DFT results

DD-PBE0 on HSE06 geometries run on zinc-blende GaAs (F-43m), As on Ga's site next to a vacancy of Ga, charge 0, spin 1/2, about C1 symmetry, nucleus: As with 3 Ga at 2.43 to 2.46 Å, with the most spin (remark: probably depends on the cell's size; the isotropic part lacks core polarization) finished: isotropic part of the ⁷⁵As hyperfine interaction = 288 MHz, ⁷⁵As dipolar hyperfine coupling A_dip (A∥ = A_iso + 2A_dip) = 127 MHz